{"formula": "Al1 C2 Hf4 Sb1", "sg": "P-6m2", "case": "Bi_{Sb}, 1-in-4 replacement", "xc": "WC", "density of states within about 0.4 eV of the Fermi energy [states/eV per atom]": 0.376}